TaNbCN (space group P3m1) (-3.6% biaxial strain in the (10-10) plane) was studied in PET-MAD-S 1.6 (machine-learned potential), where its softest optical mode frequency at q = 0 (negative if unstable) equals 103.6 cm⁻¹.
Within r²SCAN, CdHgSTe (space group R3m) (at 1 gigapascals) is found to have a softest optical mode frequency at q = 0 (negative if unstable) of 19.45 cm⁻¹.